First-principles data

At the DFT-LDA level, monoclinic PdGeS4 [P2/m] (at 2 GPa) shows a calculated energy gap of 0.00 eV.
At the PET-MAD-S 1.6 (machine-learned potential) level, trigonal SrPbF6 [P312] shows an enthalpy of formation of -2.93 eV atom⁻¹.
According to DFT (r2SCAN), triclinic Cs2Sb2OTe3 [P1] has a lowest q = 0 optical phonon frequency ν_opt (minus sign if imaginary) of 24.37 1/cm and an orientationally averaged refractive index in the long-wavelength limit of 2.461.
At the DFT (PBEsol) level, tetragonal Cu4ZrTe4 [I-42m] shows an enthalpy of formation of -0.28 eV atom⁻¹.
At the PET-OMAD-S (machine-learned potential) level, tetragonal YLuTaAsO8 [I-4m2] shows a Voigt–Reuss–Hill shear modulus of 39.68 GPa, a polycrystalline Young's modulus (Hill) of 107.0 GPa, an elastic stiffness constant C11 of 190.7 GPa, an elastic stiffness constant C12 of 55.83 GPa, an elastic stiffness constant C13 of 82.79 GPa and an elastic stiffness constant C33 of 260.2 GPa.
According to HISS, blue gold (AuIn2) has an electronic density of states near the Fermi level (within about 0.2 eV) of 0.288 states/eV per atom and an average band velocity magnitude at E_F of 14.29 10⁵ m/s.
According to DFT (PBEsol), Ag2Au3Zn [P4/mmm] has an elastic stiffness constant C33 of 164.3 GPa, an elastic stiffness constant C44 of 46.19 GPa, a ν_H of 0.398, a longitudinal acoustic velocity (polycrystalline average) of 3.556 km s⁻¹, a transverse acoustic velocity v_T in polycrystalline form of 1.466 km s⁻¹ and a Debye temperature from elastic wave velocities of 194.8 K.
According to PET-OMat-S (machine-learned potential), orthorhombic TiRu2RhAl2 [Cmmm] (remark: without LO-TO splitting) has an ω_max(Γ) of 335 1/cm.
According to PBEsol+SOC, CsCl-type MnRh (+2.4% (110) biaxial strain, out-of-plane dimension fixed) has a calculated energy gap of 0.00 eV.
According to PBE0, monoclinic NaTlFe2Se4 [C2] (remark: doubtful) has a calculated energy gap of 2.27 eV.
At the DFT (r2SCAN) level, triclinic K2SeSO5 [P1] shows a lowest q = 0 optical phonon frequency ν_opt (minus sign if imaginary) of 58.29 1/cm.
According to revTPSS, tetragonal ScPdGaAl4 [P4/mmm] has a cell volume per atom of 16.9 Å³/atom.
According to DFT (PBEsol), trigonal Fe3Al2Pb [P-3m1] has an elastic stiffness constant C13 of 115.8 GPa, an elastic stiffness constant C33 of 258.0 GPa, an elastic stiffness constant C44 of 82.30 GPa, a largest single-site spin moment (m_max) of 0.586 Bohr magnetons, a ν_H of 0.293 and a longitudinal acoustic velocity (polycrystalline average) of 5.573 km s⁻¹.
At the hybrid DFT (HSE06) level, rhombohedral ZrCoGe2Si2 [R3m] (fixed TiCoGe2Si2 cell) shows a calculated energy gap of 0.00 eV.
According to DFT (r2SCAN), tetragonal Lu3O4Br [P4/mmm] has a cell volume per atom of 16.2 Å³/atom.
According to DFT (r2SCAN), monoclinic CrAs2 [C2/m] has a unit-cell parameter a of 8.841 Å, a lattice parameter b of 3.202 Å, a cell parameter along the c axis of 7.399 Å, a density of 7.398 g/cm3, a mean nearest-neighbor separation of 2.462 Å and a conventional-cell β of 120.1 °.
At the GFN1-xTB (tight binding) level, rhombohedral GaAl3BP5 [R3m] shows a cell volume per atom of 19.8 Å³/atom.
At the MACE-MPA-0 (machine-learned potential) level, MgYGaGe2 [P3m1] shows an enthalpy of formation of -0.44 eV atom⁻¹.
At the r2SCAN+D3(BJ) level, GeP [R-3m] shows an electronic density of states near the Fermi level (within about 0.2 eV) of 0.035 states/eV per atom and an energy relative to the P-3m1 phase of -3.46 meV atom⁻¹.
According to PET-OMAD-S (machine-learned potential), PtAs2 [Pa-3] has a Voigt–Reuss–Hill shear modulus of 76.96 GPa, a polycrystalline Young's modulus (Hill) of 195.7 GPa, an elastic stiffness constant C11 of 274.5 GPa, an elastic stiffness constant C12 of 76.67 GPa, an elastic stiffness constant C44 of 65.00 GPa and a ν_H of 0.271.
At the DFT (PBEsol) level, tetragonal La2Sc2Sn2N [I4/mmm] shows a bulk modulus B_0 of 77 GPa.
According to MACE-MPA-0 (machine-learned potential), MnFeCoSi [F-43m] has a bulk modulus B_0 of 184 GPa.
At the DFT-LDA level, trigonal In3Al3N2As4 [P3m1] (remark: doubtful: it includes the strain energy of another functional's geometry) shows an enthalpy of formation of -0.24 eV atom⁻¹.
According to DFT (PBEsol), monoclinic InGa2BAs2P2 [Cm] has a cell volume per atom of 20.2 Å³/atom.